Calculated properties

unpassivated, adsorbate-free Si(001) surface, 2×1, reaction AsH2C(CH3)3(g) → AsHC(CH3)3* + H* (dissociative adsorption) at neighbouring atoms of two dimers in one row (bare Si and bare Si), 2.36 nm² simulation cell by HSE06-D3(BJ)//r2SCAN+rVV10 (remark: not checked against measurements) -> reactant adsorption energy (negative if bound) -1.75 eV
hydroxylated monoclinic ZrO2(001), with 7.5 bridging OH per nm², reaction O-H* + Zr(NEtMe)4 → O-Zr(NEtMe)3* + HNEtMe (first ligand exchange), 1.07 nm² cell by ωB97M-V//r2SCAN+rVV10 (remark: not checked against measurements) -> reactant adsorption energy (negative if bound) -2.56 eV, reaction energy ΔE, separated reactants → separated products -1.69 eV, energy change from the separated reactants to the separated products, at the energetically preferred site found -3.06 eV, product-complex energy relative to the separated reactants (products adsorbed, not yet desorbed) -2.79 eV, desorption energy of the gaseous product 1.10 eV